DFT results

| crystal | symmetry | functional | absorption of a small sphere in water (400 to 700 nm) [μm²/μm³] | absorption of a small sphere in water (700 to 1350 nm) [μm²/μm³] |
|---|---|---|---|---|
| Ba3Au9Sn2 | Immm | r2SCAN | 25 | 4.8 |
| YMg3Al8 | #156 | r2SCAN | 7.9 | 2.3 |
| Ta2InC | #194 | r2SCAN | 11 | 6.1 |
| SrNiIn5 | #123 | r2SCAN | 13 | 3.4 |